Crystal; Symmetry; System; Functional; Work function [eV]
WPtSi4; Cmce; (110) surface; r2SCAN; 4.81
ScMoGaGe3(100) surface; C2; -; r2SCAN; 4.22
Ti2AsH(130) surface; Cmcm; -; r2SCAN; 3.89
Zr3V2MnGe3(001) surface; Pmmn; -; r2SCAN; 2.96
AcRh2Si2(100) surface; P2_1/c; -; r2SCAN; 4.44
OsAlSb; Cmce; (310) surface; r2SCAN+rVV10; 4.39
Pd3Ag3Zn2Al4; P-3m1; (01-14) surface; r2SCAN; 4.75
orthorhombic dinickel germanide(013) surface; -; NSP calculation; r2SCAN; 4.94
ScCo3B2(11-21) surface; P6/mmm; NSP calculation; PBEsol; 4.66
Ni2Zn3Sn2; P63/mmc; (0001) surface, no spin; r2SCAN; 4.52
LaCo2Al9; P6/mmm; (10-10) surface, no spin; PBEsol; 3.92
VFeBi(100) surface; F-43m; -; r2SCAN; 3.77